Simulation summary

[PBEsol+SOC] Fe3Mn (P6_3/mmc): magnetization M = 2.8 Bohr magnetons per atom
[PBEsol] Ga2Mn2YC (P4/mmm), -2% uniaxial strain along [100]: magnetization M = 0.3 Bohr magnetons per atom
[vdW-DF-C09] TiZrClF5 (I4mm) (remark: not the ground state): magnetization M = 0.2 Bohr magnetons per atom
[MVS] CsCl-type cobalt monosilicide: magnetization M = 0.4 Bohr magnetons per atom
[r2SCAN] CaCoOS (Cmc21), +1.5% shear strain between [010] and [100]: magnetization M = 0.0 Bohr magnetons per atom
[PBEsol+SOC] CuNi (Pm-3m): magnetization M = 0.1 Bohr magnetons per atom
[LAK] MnLiCsTe2 (I-4m2), -1.6% biaxial strain in the (001) plane (remark: not the ground state): magnetization M = 1.0 Bohr magnetons per atom
[MS-PBEl] InRh2Co (Fm-3m): magnetization M = 0.6 Bohr magnetons per atom
[rVV10] Pt2TiSe4Te2 (P-3m1), +2% uniaxial strain along [11-20]: magnetization M = 0.0 Bohr magnetons per atom
[HISS] MoN2F4 (P-1), +1.6% uniaxial strain along [100], other dimensions held: magnetization M = 0.3 Bohr magnetons per atom
[r2SCAN] Au2RuAg (I-4m2): magnetization M = 0.6 Bohr magnetons per atom
[PBEsol+U] Ba2MnTeO6 (Fm-3m) (remark: not the ground state): magnetization M = 0.5 Bohr magnetons per atom
[r²SCAN+rVV10] AlRuCl6 (R-3m) (remark: not the ground state): magnetization M = 0.0 Bohr magnetons per atom
[SOGGA] CrC (Fm-3m), -0.8% biaxial strain in the (110) plane: magnetization M = 0.1 Bohr magnetons per atom
[PBEsol+SOC] Mn4Fe2AlPb (I4/mmm): magnetization M = 1.6 Bohr magnetons per atom
[WC] L12 CrPd3 (Pm-3m) (remark: not the ground state): magnetization M = 0.7 Bohr magnetons per atom